DFT results

With DFT (r2SCAN), we obtain for the (001) Al4MnGd surface in Pmma, no. 51 a surface energy per unit area of 1.13 J/m^2.